Calculated properties

* Ga2Te5 in I4/m, +2.4% uniaxial strain along [001]: r²SCAN V/N 33.3 Å3/atom
* francium bismuth chloride (FrBiCl₆) in R3̄: SOGGA (remark: without LO-TO splitting) highest-frequency Γ mode without LO–TO splitting 277 cm⁻¹
* InGa₄Sb₃Te₃ in Pmm2: r²SCAN formation enthalpy -0.29 eV per atom
* ScAlPAs in P3m1: r²SCAN (remark: without LO-TO splitting) highest-frequency Γ mode without LO–TO splitting 420 cm⁻¹